When an O atom (of a hydroxyl; neighbours Ga at 1.86 Å (which has 5 O), Ga at 2.02 Å (5 O); H at 1.054 Å; 1.05 Å from the defect) at an O vacancy with two H 2.1 and 4.1 Å away (charge +2; as one H on metal and a hydroxyl; the missing O was bonded to 1 In and 2 Ga; the metals nearest to the vacant site are Ga at 2.4 Å, In at 2.5 Å, Ga at 2.6 Å, In at 3.2 Å and In at 3.3 Å) in amorphous In-Ga-Zn oxide (In:Ga:Zn = 3:2:1) is calculated with HSE06 ΔSCF on r²SCAN geometries (remark: a learned potential made the glass; without the cell's charged background, about 0.2 eV higher per unit of positive charge), the core-level O 1s binding-energy shift (relative to its element's mean in the defect-free film) is 1.00 eV. We ran ωB97X-D3(BJ) on gaseous RhH3 and found that its dipole moment is 2.83 D.